At the HSE (33% exact exchange) with PBEsol spin-orbit shift level, ZnTe:As (10% CdTe, [As] = 10^17.85 cm⁻³, growth temperature 1000 °C, anion share 0.5) shows an acceptor ionization energy of 0.0515 eV.
According to PBEsol, Ta₅Ni₆Sn₆ in Cm, No. 8 has a total magnetic moment per atom of 0.00 μB/atom.